First-principles data

With scalar-relativistic LDA, we obtain for an isolated H⁰–Ti⁰ atom pair (lowest electronic state found, relative to the separate atoms) (remark: not checked against measurements) an interaction energy at a separation of 0.05 Å of 4495.7 eV, an interaction energy at a separation of 0.07 Å of 2868.0 eV, an interaction energy at a separation of 0.1 Å of 1710.9 eV, an interaction energy at a separation of 0.125 Å of 1212.4 eV, an interaction energy at a separation of 0.15 Å of 905.5 eV and an interaction energy at a separation of 0.2 Å of 558.9 eV.

Calculations on an isolated Na⁰–Cu⁰ atom pair (lowest electronic state found, relative to the separate atoms) with scalar-relativistic ωB97M-V (remark: not checked against measurements) yield an interaction energy at a separation of 1 Å of 49.50 eV, an interaction energy at a separation of 1.1 Å of 30.17 eV, an interaction energy at a separation of 1.2 Å of 18.64 eV, an interaction energy at a separation of 1.3 Å of 11.64 eV, an interaction energy at a separation of 1.4 Å of 7.271 eV and an interaction energy at a separation of 1.5 Å of 4.446 eV.